[r2SCAN meta-GGA] monoclinic Mg8Cu2Au (C2/m, #12): formation energy per atom = -0.2 eV atom⁻¹
[r2SCAN meta-GGA] orthorhombic ScHfZr4 (Immm, #71): formation energy per atom = 0.0 eV atom⁻¹
[r2SCAN+U] orthorhombic CsNpNbO6 (Imma, #74): formation energy per atom = -2.9 eV atom⁻¹
[r2SCAN meta-GGA] tetragonal Nb2PdPt9 (P4/mmm, #123): formation energy per atom = -0.5 eV atom⁻¹
[r2SCAN+rVV10] La7RhCl12 (R-3): formation energy per atom = -2.3 eV atom⁻¹
[r2SCAN meta-GGA] monoclinic CaAm2(BO3)2 (C2/m, #12): formation energy per atom = -2.9 eV atom⁻¹
[r2SCAN meta-GGA] CeUN2H (P4/nmm): formation energy per atom = -1.4 eV atom⁻¹
[r2SCAN meta-GGA] tetragonal FeRh4In3 (P4/mmm, #123): formation energy per atom = -0.4 eV atom⁻¹
[r2SCAN meta-GGA] tetragonal CrPd14Al (P4/mmm, #123): formation energy per atom = -0.2 eV atom⁻¹
[r2SCAN meta-GGA] orthorhombic Ti3V3Ga2 (Pmm2, #25): formation energy per atom = -0.3 eV atom⁻¹
[r2SCAN meta-GGA] NaAg(CO3)2 (R-3): formation energy per atom = -1.2 eV atom⁻¹
[r2SCAN meta-GGA] orthorhombic Y2GaSi (Amm2, #38): formation energy per atom = -0.9 eV atom⁻¹
[r2SCAN meta-GGA] tetragonal Ca3YSn12 (P4/mmm, #123): formation energy per atom = -0.4 eV atom⁻¹
[r2SCAN+rVV10] orthorhombic La5Bi2Sb2 (Cmce, #64): formation energy per atom = -1.2 eV atom⁻¹
[r2SCAN+rVV10] trigonal K3BrCl2 (P-3m1, #164): formation energy per atom = -2.2 eV atom⁻¹
[r2SCAN+rVV10] monoclinic Pt2RhSe6 (C2/m, #12): formation energy per atom = -0.5 eV atom⁻¹